{"formula": "HfGeN2", "sg": "P4/mmm", "xc": "SevenNet-0 (machine-learned potential)", "shear modulus (Hill average) [GPa]": 68.14, "Young's modulus (Hill average) [GPa]": 186.0, "elastic constant C11 [GPa]": 332.1, "elastic constant C12 [GPa]": 194.3, "elastic constant C13 [GPa]": 155.0, "elastic constant C33 [GPa]": 395.4}
{"formula": "Co2RuTa", "sg": "P4/mmm", "case": "+4.5% shear strain between [001] and [110]", "xc": "PBE", "mean distance to the nearest neighbour [Å]": 2.595, "shortest distance from Co to its first shell of neighbours [Å]": 2.595, "longest distance from Co to its first shell of neighbours [Å]": 2.679}
{"formula": "CoCdLiF6", "sg": "P-31c", "case": "spins alternating (0001) planes", "xc": "PBEsol", "volume [Å³/atom]": 12}
{"formula": "AlScYN3", "sg": "Imm2", "case": "-3% biaxial strain in the (010) plane, other dimensions held", "xc": "PBEsol", "mean distance to the nearest neighbour [Å]": 2.091, "shortest distance from Sc to its first shell of neighbours [Å]": 2.093, "longest distance from Sc to its first shell of neighbours [Å]": 2.324}
{"formula": "moissanite-6H (SiC)", "xc": "PBEsol", "calculated smallest direct gap [eV]": 3.018, "experiment": "SiC (cubic, F-43m): smallest direct gap 6.0 eV (300 K)"}
{"formula": "ordered Hf0.75Zr0.25Se2", "sg": "C2/m", "case": "+1% biaxial strain in the (100) plane", "xc": "r2SCAN+rVV10", "calculated smallest direct gap [eV]": 0.916}
{"formula": "HfCoBaO4", "sg": "I4mm", "xc": "LDA", "net magnetic moment [μB/atom]": 0.2}
{"formula": "ZrC", "sg": "P63/mmc", "case": "at 5 GPa", "xc": "PBE", "density of states at the Fermi level [states/eV per atom]": 0.144, "mean Fermi velocity [10⁵ m/s]": 6.812}
{"formula": "AlBNAs", "sg": "P3m1", "xc": "LDA", "volume [Å³/atom]": 14}
{"formula": "BiIn4Ag3", "sg": "Pm", "xc": "PBE+D3(BJ)", "density of states within about 0.2 eV of the Fermi level [states/eV per atom]": 0.362}
{"formula": "Mo4S3Se5", "sg": "P3m1", "case": "+1.6% biaxial strain in the (0001) plane", "xc": "PBE+D3(BJ)", "lattice constant a [Å]": 3.281, "lattice constant c [Å]": 24.82, "density [g/cm³]": 6.280, "mean distance to the nearest neighbour [Å]": 2.477, "shortest distance from Mo to its first shell of neighbours [Å]": 2.421, "longest distance from Mo to its first shell of neighbours [Å]": 2.537}
{"formula": "ordered Na0.5Li0.5TaO3", "sg": "P4/mmm", "xc": "r2SCAN", "calculated smallest direct gap [eV]": 2.806}
{"formula": "Mg2Zn3O5", "sg": "R3m", "case": "at 2 GPa", "xc": "PBE", "lattice constant a [Å]": 3.254, "lattice constant c [Å]": 39.62, "density [g/cm³]": 4.453, "mean distance to the nearest neighbour [Å]": 1.983, "shortest distance from Mg to its first shell of neighbours [Å]": 1.975, "longest distance from Mg to its first shell of neighbours [Å]": 1.981}
{"formula": "Sn2Cu3Pd3", "sg": "R-3m", "xc": "PBE", "density of states within about 0.2 eV of the Fermi level [states/eV per atom]": 0.339}
{"formula": "Ni6PtPd", "sg": "Pmm2", "xc": "EAM (force field)", "lowest optical phonon at the zone centre (negative if imaginary) [cm⁻¹]": 93.74}
{"formula": "ordered Cs0.5K0.5AsF6", "sg": "P-1", "xc": "AM05", "mean electron effective mass [m_e]": 0.93}